Computed values

| compound | case | method | remark | site-to-site variation (standard deviation) of ΔHf for the defect with charge -1 [eV] |
|---|---|---|---|---|
| one H sitting in an O vacancy of amorphous In-Al oxide having In:Al = 2:1 | EF = E_CBM, μ referenced to ½O2 and ½H2 | HSE06 (relaxed in HSE06) | a learned potential made the glass; not checked against measurements; some of its traps are shallow in r2SCAN, and may ionise in a larger cell; at some sites another trap is over 1 eV lower | 0.76 |